First-principles data

wolframite-type GaTaO₄, Ni incorporated on the Ta sublattice, 1 in 4; r2SCAN+rVV10; net spin magnetic moment per cell: 1 μB; maximum atom-resolved spin moment: 0.327 μB
Ti₂RuNi₂Al₅ (P4/mmm, no. 123); hybrid DFT (HSE06) (remark: doubtful: it includes the strain energy of another functional's geometry); heat of formation: -0.65 eV/atom
Fe₉Al₂Ga (P3̄m1, no. 164); DFT (PBEsol); heat of formation: -0.16 eV/atom
PbO₂ (Pnma, no. 62), Ti incorporated on the Pb sublattice, 1 in 8; DFT (PBEsol); near-Fermi-level density of states (DOS, window half-width ≈ 0.4 eV): 0.396 states/eV per atom
chalcopyrite CdSnP₂ (I4̄2d, no. 122); DFT (r2SCAN); Voigt–Reuss–Hill shear modulus: 31.77 GPa; E_Hill: 82.02 GPa; single-crystal elastic constant C11: 93.03 GPa; single-crystal elastic constant C12: 50.99 GPa; single-crystal elastic constant C13: 52.26 GPa; single-crystal elastic constant C33: 90.94 GPa
HfSnPtS₆ (P312, no. 149), 2D form, 1 layer; r2SCAN+rVV10; cleaving energy: 0.25 J m-2
K₂NbSnO₆ (Fm3̄m, no. 225), neutral vacancy on the Nb sublattice, 40-atom cell; DFT (r2SCAN); near-Fermi-level density of states (DOS, window half-width ≈ 0.4 eV): 0.826 states/eV per atom
Mg₂Sc₃GaO₈ (Cm, no. 8), neutral vacancy on the Mg sublattice (site 2 of 2), 28-atom cell, from the pure elements; DFT (r2SCAN); energy of formation: 9.42 eV